Calculated properties

Within LDA, Cd2Pb (Fm-3m) is found to have a formation energy of 0.19 eV/atom.
Within AM05, triclinic P9 S2 Se4 (P-1) (remark: doubtful: it includes the strain energy of another functional's geometry) is found to have a formation energy of -0.04 eV/atom.
Pb2ScBiSn2O9 (Cmmm) was studied in r2SCAN, where its formation energy equals -1.84 eV/atom.
triclinic C20H8Cl2Mn2O8S2 (P-1) was studied in r2SCAN (remark: doubtful: it includes the strain energy of another functional's geometry), where its formation energy equals -0.39 eV/atom.
Within LAK, rhombohedral Au3 C6 Li1 Na2 (R32) is found to have a formation energy of 0.05 eV/atom.
cubic Ag1 La1 Zn2 (Fm-3m) was studied in rSCAN, where its formation energy equals -0.25 eV/atom.
Within PBEsol, orthorhombic Ag1 Co1 Ru1 (Pmm2) is found to have a formation energy of 0.43 eV/atom.
Within r2SCAN, Co4CuAl5 (P4/mmm) is found to have a formation energy of -0.50 eV/atom.
Within vdW-DF-cx, monoclinic Hf1 O4 Pt1 (C2/m) (remark: doubtful: it includes the strain energy of another functional's geometry) is found to have a formation energy of -1.97 eV/atom.
Within PET-OMat-S (machine-learned potential), rhombohedral C1 N1 Nb1 Ta1 (R-3m) is found to have a formation energy of -0.81 eV/atom.
monoclinic Hg6 S5 Te1 (C2) was studied in LAK (remark: doubtful: it includes the strain energy of another functional's geometry), where its formation energy equals -0.03 eV/atom.
tetragonal Nb5 Pd1 (P4/mmm) was studied in PET-OMAD-S (machine-learned potential), where its formation energy equals -0.09 eV/atom.